Computed values

[r²SCAN] HfZrTiN3 (C2): density of states within about 0.4 eV of the Fermi level = 0.378 states/eV per atom
[MACE-MPA-0 (machine-learned potential)] LuTlS2 (No. 166): volume = 25.5 Å³ per atom
[HSE06@PBE] GeSb2Se4, sheet: calculated smallest direct gap = 0.768 eV
[PBE0@PBE] ordered Ge0.25Si0.75 (No. 63): calculated band gap = 1.57 eV